Computed values

wurtzite AlN (space group P63mc), C on N's site next to a vacancy of N, charge +1, spin 1/2, about Cs symmetry, nucleus: Al with 3 N at 1.84 to 1.90 Å, 3.42 Å from the atom with the most spin | HSE06 | e²qQ/h of ²⁷Al 21.5 MHz | quadrupolar asymmetry parameter η_Q 0.52 | net spin within the atom's Voronoi cell 0.142 electrons | integrated s spin density inside the atomic PAW sphere 0.005 electrons | net p-electron spin within the atom's projector augmented-wave sphere 0.017 electrons | d contribution to the site's PAW-sphere spin magnetisation 0.005 electrons
alpha-aluminum oxide, C at the Al position, charge +3, spin 1, about C1 symmetry, nucleus: Al with 6 O at 1.84 to 2.03 Å, 2.0 Å from the atom with the most spin | PBEsol on HSE06 geometries | e²qQ/h of ²⁷Al 4.45 MHz | net spin within the atom's Voronoi cell -0.008 electrons